heavily I-doped In2O3 (Ia-3) with 1.04% substitution on the O sublattice (4.8×10²⁰ cm⁻³) (periodic array of neutral dopants, at the undoped r2SCAN lattice) was studied in r²SCAN (remark: not checked against measurements), where its mean normal strain (εxx + εyy + εzz)/3 on freeing the cell equals 0.459 %, its doping-induced linear strain coefficient β (ε = βN) equals 9.61 Å3 and its calculated bandgap shift caused solely by the dopants' lattice strain equals -0.078 eV. Zn0.67Mg0.33O (wurtzite), Ce content 4.17% of cation sites, compensating cation vacancies 4.17% of cation sites (stress-free, one quasi-random Zn28Mg16Ce2O48 cell, uniform polarization reversal through the layered hexagonal structure) was studied in r2SCAN+rVV10 (remark: this method missed its lab check; real films switch at far lower fields), where its forward intrinsic coercive field (maximum-slope estimate from the switching path) equals 6.9 MV/cm and its intrinsic coercive field for backward switching, from the steepest slope of the energy path equals 9.5 MV/cm. Those unreacted O-H bonds that were held in place (2 per cell) around the step O-H* + HfCl4 → O-HfCl3* + HCl on (OH + H)/AlN(10-10) at full coverage (one OH atop each surface Al, one H atop each surface N) (0.9 nm² cell) was studied in finite-field PBEsol (remark: not checked against measurements; the product may have lower forms; each bond is taken as a local mode), where its total IR intensity of their stretching modes after the reaction step (electric field normal to the surface) equals 26 km/mol. Within HSE, the vacancy-O pair (V_B–O_N) in BN [F-43m] (charge +1, spin 3/2, about C3v symmetry) (remark: a state with opposed spins is lower; not HSE06's ground state) is found to have a net spin magnetization summed over all B sites of -0.03 electrons, a net spin magnetization summed over all N sites of 2.98 electrons and a net spin magnetization summed over all O sites of 0.06 electrons. the aqueous-phase conversion of [Hf(OH)6]²⁻ to [Hf(C3H4O3)(OH)4]²⁻ with uptake of one C3H6O3 and release of 2 H2O (ligand, in any protonation state: L-lactate) was studied in PBE0-D3(BJ)/SMD//B3LYP-D4 with 12 explicit outer waters (remark: not checked against measurements, and ωB97M-V/SMD's mean absolute error on binding constants is 2.5 log units; a structure keeps a stray imaginary mode), where its log K at 25 °C equals 11.7. Within LAK on r2SCAN geometries, a Ga atom (neighbours O at 1.84, 1.85, 1.87 and 1.91 Å; nearest metal Ga at 3.09 Å; 3.48 Å from the defect) at an O vacancy with one H 4.3 Å away (charge 0; as H on metal; the missing O was bonded to 3 Ga; the metals nearest to the vacant site are Ga at 1.7 Å, Zn at 2.0 Å, In at 2.1 Å, Ga at 3.1 Å and Zn at 3.4 Å) in amorphous mixed oxide of indium, gallium and zinc in the atomic proportions 1:4:1 (remark: a learned potential made the glass; this form is never the stable one in HSE06) is found to have a spin-up minus spin-down s-electron count in the atomic PAW sphere of 0.002 electrons, a p contribution to the atom's net spin in its projector augmented-wave (PAW) sphere of 0.003 electrons and a net spin of d character in the atom's projector augmented-wave sphere of 0.001 electrons. Within TASK, a single oxygen vacancy near the interface between (100)-oriented orthorhombic Hf0.5Zr0.5O2 and the amorphous Al2O3 beneath it (1.9 Å into the amorphous Al2O3 from interface 2, at a site bonded to 3 Al) (remark: one site in one model; a metastable level in HSE06; not converged with the cell's size; a lower structure may be missing; the same calculation in HSE06 missed its lab check) is found to have a thermodynamic transition level (+2/+1) with respect to the valence band maximum of orthorhombic Hf0.5Zr0.5O2 of 4.03 eV. Within HISS, hydrogen-occupied oxygen vacancy (one H) in a-In-Ga-Sn-O, metal atomic ratio In:Ga:Sn = 4:1:1 (mean over sites, Fermi level at the conduction band minimum, against ½O2 and ½H2) (remark: a learned potential made the glass; not checked against measurements; some of its traps are shallow in r2SCAN, and may ionise in a larger cell; at some sites another trap is over 1 eV lower) is found to have a formation energy in charge state -1 of 4.55 eV.